Simulation summary

Formula & Method & Remark & Result \\
\hline
COOH adsorbed on the (110) facet of Al3Ti with Al as the terminating layer & rev-vdW-DF2 & this method missed its lab check & energy of formation from H2O(g), CH4(g) and H2(g) 1.42 eV \\
CH2C(C)O(ads) on Mo(111) & RPBE//rev-vdW-DF2 & the same calculation in rev-vdW-DF2 missed its lab check & energy of formation from CH4(g), H2O(g) and H2(g) 3.16 eV \\